DFT results

crystal; case; functional; remark; initial-state energy (molecule next to the bond) referenced to the free gas and the bare glass [eV]
GeSe2 (amorphous); reaction Ge-Se + H2O → Ge-OH + H-Se of one molecule with one Ge-Se bond, at one 2.41 Å bond picked for a low transition state, with the attacked Ge bonded to 4 Se, and the leaving Se to 2 Ge at an angle of 108° to the bond; r2SCAN+rVV10; "not checked against measurements; a learned potential made the glass"; -0.46
SiOₓ (amorphous, x = 1.75, cell formula Si40O70); reaction Si-Si + HCl → Si-Cl + H-Si of one molecule with one Si-Si bond, at one 2.38 Å bond picked as typical, with the attacked Si bonded to 3 O and 1 Si, and the leaving Si to 3 O and 1 Si at angles of 107°, 108° and 118° to the bond; rev-vdW-DF2 on r2SCAN+rVV10 geometries; "not checked against measurements; the glass is a bond-switching model"; 0.00
amorphous MgSiO3; reaction Mg-O + NH3 → Mg-NH2 + H-O of one molecule with one Mg-O bond, at one 2.09 Å bond picked as typical, with the attacked Mg bonded to 5 O, and the leaving O to 1 Si and 3 Mg at angles of 91°, 95° and 104° to the bond; r2SCAN+rVV10; "not checked against measurements; a learned potential made the glass; other bonds change too; the search is unsure in glasses with a metal"; 1.84
B- and P-doped silica glass with B:P:Si = 3:2:14 (simulated as Si28B6P4O75); reaction P-O + HCl → P-Cl + H-O of one molecule with one P-O bond, at one 1.56 Å bond picked as typical, with the attacked P bonded to 4 O, and the leaving O to 1 P and 1 Si at an angle of 138° to the bond; r2SCAN+rVV10; "not checked against measurements; the glass is a bond-switching model"; -0.44
amorphous carbon-doped silicon oxide (SiCOH) with a methyl/Si molar ratio of one third (represented by Si30C10O55H30); reaction Si-O + H2S → Si-SH + H-O of one molecule with one Si-O bond, at one 1.6 Å bond picked as typical, with the attacked Si bonded to 4 O, and the leaving O to 2 Si at an angle of 145° to the bond; rev-vdW-DF2 on r2SCAN+rVV10 geometries; "not checked against measurements; the glass is a bond-switching model"; -0.29
amorphous SiO2 (densified); reaction Si-O + NH3 → Si-NH2 + H-O of one molecule with one Si-O bond, at one 1.64 Å bond picked for a low transition state, with the attacked Si bonded to 4 O, and the leaving O to 2 Si at an angle of 122° to the bond; r2SCAN on r2SCAN+rVV10 geometries; "not checked against measurements; the glass is a bond-switching model"; -0.13
InGaZnO4 (amorphous); reaction In-O + H2S → In-SH + H-O of one molecule with one In-O bond, at one 2.09 Å bond picked for a low transition state, with the attacked In bonded to 5 O, and the leaving O to 1 Zn and 2 In at angles of 93° and 132° to the bond; r2SCAN+rVV10; "not checked against measurements; a learned potential made the glass; other bonds change too; the search is unsure in glasses with a metal; includes a lasting rearrangement of the glass"; 1.06
Zn2SiO4 (amorphous); reaction Zn-O + HF → Zn-F + H-O of one molecule with one Zn-O bond, at one 1.95 Å bond picked as typical, with the attacked Zn bonded to 4 O, and the leaving O to 1 Si and 2 Zn at angles of 109° and 135° to the bond; rev-vdW-DF2 on r2SCAN+rVV10 geometries; "not checked against measurements; a learned potential made the glass; the search is unsure in glasses with a metal"; -0.14